Simulation summary

Crystal & Space group & Case & Theory & Remark & Result \\
\hline
trigonal GaAlNAs & P3m1 & - & GGA-PBEsol & - & density of states within about 0.4 eV of the Fermi level 0.148 states/eV per atom \\
C & - & Si substituting for C in a sheet, under +3.2% of biaxial strain in its plane, 1 in 32 & LDA & - & substitution energy 2.26 eV \\
rhombohedral ZnSiN$_{2}$(11$\bar{2}$0) surface & R3m & 4.6 Å film & optB88-vdW & - & calculated smallest direct gap 1.504 eV \\
monoclinic SrSnO$_{2}$(010) surface & P2$_{1}$/m & 6.6 Å film & HSE06@PBE & - & ionization potential 4.61 eV \\
WIrO4 & Cmmm & (100) surface, 6.6 Å film & BLYP & - & work function 5.42 eV \\
β-GaSe & P6$_{3}$/mmc & carbon incorporated on the gallium sublattice ($\mathrm{C_{Ga}}$), 1 in 16 & LDA & doubtful: the moment doesn't fit the electron count, so bands are partly filled on this k-mesh & net spin moment of the cell 0.556 μB; largest spin moment on one atom 0.095 μB \\
rhombohedral InGaS$_{3}$(11$\bar{2}$0) surface & R3c & 6.4 Å film & PW91 & doubtful: it includes the strain energy of another functional's geometry & surface energy 0.36 J/m² \\
4H-SiC(10$\bar{1}$0) surface & P6$_{3}$mc & 10.7 Å film, hydrogen-capped & PBE+D4 & - & ionization potential 5.00 eV \\